Calculated properties

When the (110) surface plane of ZrTi3VN5 [I4mm, No. 107] (d_slab = 6.5 Å) is calculated with r2SCAN meta-GGA, the magnetization M is 0.14 μ_B/atom.

When the (111) surface of VPt3 [Pm-3m] (4.5 Å film) is calculated with GGA-PBE, the magnetization M is 0.11 μ_B/atom.

We ran DFT-LDA on MnCoS2 [R-3m, No. 166] and found that its magnetization M is 1.12 μ_B/atom.

When the (101) surface plane of tetragonal diiron boride [I4/mcm, No. 140] (d_slab = 6.4 Å) is calculated with r2SCAN+rVV10, the magnetization M is 1.62 μ_B/atom.